DFT results

Within r2SCAN, an O atom (bonded to 2 In and 1 Ga; 3.75 Å from the defect) at interstitial H (charge -1; as a hydroxyl; nearest metals Zn at 2.3 Å, Ga at 2.5 Å, Zn at 2.6 Å, In at 2.8 Å and Zn at 2.9 Å) in amorphous oxide with a metal composition of In:Ga:Zn = 4:2:3 (remark: not checked against measurements; a learned potential made the glass; it may ionize in a larger cell; metals trap two of the electrons, and in HSE06 such forms are almost never as stable as charge +1; includes a lasting rearrangement of the glass; without the cell's charged background, about 0.2 eV higher per unit of positive charge; with the core hole its sign may differ) is found to have an initial-state oxygen 1s core-electron binding energy minus its mean value in the film without defects of -0.29 eV and an O 1s binding energy shift in the initial-state approximation, relative to the same atom without the defect of 0.08 eV.
Within r2SCAN, an O atom (bonded to 1 In, 1 Ga and 1 Zn; 3.18 Å from the defect) at an O vacancy holding one H (charge +1; as H on metal; the missing O was bonded to 2 Ga and 1 Zn; nearest metals Ga at 1.8 Å, Ga at 2.1 Å, Zn at 2.7 Å, In at 3.6 Å and In at 3.9 Å) in low-density amorphous structure of InGaZnO4 at 5.24 grams per cubic centimetre (remark: not checked against measurements; a learned potential made the glass; without the cell's charged background, about 0.2 eV higher per unit of positive charge; with the core hole its sign may differ) is found to have an initial-state oxygen 1s core-electron binding energy minus its mean value in the film without defects of 0.55 eV and an O 1s binding energy shift in the initial-state approximation, relative to the same atom without the defect of 0.30 eV.
An O atom (bonded to 1 In, 1 Ga and 2 Zn; 3.92 Å from the defect) at interstitial H (charge -1; as a hydroxyl; nearest metals Zn at 2.6 Å, In at 2.7 Å, In at 2.7 Å, Zn at 2.9 Å and In at 2.9 Å) in amorphous oxide with a metal composition of In:Ga:Zn = 2:1:2 was studied in r2SCAN (remark: not checked against measurements; a learned potential made the glass; it may ionize in a larger cell; metals trap two of the electrons, and in HSE06 such forms are almost never as stable as charge +1; without the cell's charged background, about 0.2 eV higher per unit of positive charge; with the core hole its sign may differ), where its initial-state oxygen 1s core-electron binding energy minus its mean value in the film without defects equals 0.14 eV and its O 1s binding energy shift in the initial-state approximation, relative to the same atom without the defect equals -0.06 eV.
Within r2SCAN, an O atom (bonded to 1 In, 2 Ga and 1 Zn; 3.44 Å from the defect) at interstitial H (charge +1; as a hydroxyl; nearest metals In at 2.3 Å, Ga at 2.6 Å, In at 2.6 Å, In at 2.7 Å and Ga at 2.9 Å) in amorphous In-Ga-Zn oxide (In:Ga:Zn = 2:2:1) (remark: not checked against measurements; a learned potential made the glass; without the cell's charged background, about 0.2 eV higher per unit of positive charge; with the core hole its sign may differ) is found to have an initial-state oxygen 1s core-electron binding energy minus its mean value in the film without defects of 0.20 eV and an O 1s binding energy shift in the initial-state approximation, relative to the same atom without the defect of -0.01 eV.